Calculated properties

formula	space group	system	functional	remark	result
ZnCdSi2P4	I-4, #82	H_i defect, in the growth that favours it most	r2SCAN with HSE06 band edges	-	energy of formation for net charge +1 with the electron chemical potential at the VBM 0.47 eV; energy of formation for net charge -1 with the electron chemical potential at the VBM 3.43 eV
monoclinic BaBiO3	C2/m	Bi vacancy, site 2a at 0 0 0, in the growth that favours it most	r2SCAN with HSE06 band edges	further charges may be stable	energy of formation for net charge -1 with the electron chemical potential at the VBM 2.01 eV
ErNaO2	C2/c, #15	C_O defect, site 8f at 0.21 0.44 0.21, in the growth that favours it most	r2SCAN with HSE06 band edges	-	energy of formation for net charge +4 with the electron chemical potential at the VBM -4.48 eV; energy of formation for net charge +3 with the electron chemical potential at the VBM -2.47 eV; energy of formation for net charge +1 with the electron chemical potential at the VBM 2.01 eV; energy of formation for net charge 0 with the electron chemical potential at the VBM 4.10 eV; energy of formation for net charge -1 with the electron chemical potential at the VBM 7.61 eV; energy of formation for net charge -2 with the electron chemical potential at the VBM 11.95 eV
hexagonal InYO3	P6_3cm, #185	In_Y defect, site 4b at 1/3 2/3 0.04, in the growth that favours it most	r2SCAN with HSE06 band edges	-	energy of formation for net charge +2 with the electron chemical potential at the VBM 0.02 eV; energy of formation for net charge +1 with the electron chemical potential at the VBM 0.05 eV; energy of formation for net charge 0 with the electron chemical potential at the VBM 0.66 eV